## an O vacancy in amorphous In-Hf-Zn oxide (In:Hf:Zn = 3:1:2)
DFT-r2SCAN results
remark: a learned potential made the glass; probably too shallow; leaves out levels buried in the valence band; some of its traps are shallow in r2SCAN, and may ionise in a larger cell
standard deviation among sites of the filled Kohn-Sham defect level, charge state 0: 0.37 eV

## one H atom captured in an O vacancy in a-InWZnO_x (In:W:Zn = 3:1:2)
DFT-HSE06 results
remark: a learned potential made the glass; not checked against measurements; leaves out levels buried in the valence band
standard deviation among sites of the filled Kohn-Sham defect level, charge state -1: 0.34 eV

## an O vacancy in amorphous In-Si-Zn oxide (In:Si:Zn = 3:1:2)
HISS results
remark: a learned potential made the glass; leaves out levels buried in the valence band; some of its traps are shallow in r2SCAN, and may ionise in a larger cell
standard deviation among sites of the filled Kohn-Sham defect level, charge state 0: 0.47 eV

## O-site vacancy in 1:1 Ga:Sn amorphous oxide (cation atomic ratio)
DD-PBE0 results
remark: a learned potential made the glass; leaves out levels buried in the valence band; some of its traps are shallow in r2SCAN, and may ionise in a larger cell
standard deviation among sites of the filled Kohn-Sham defect level, charge state 0: 0.53 eV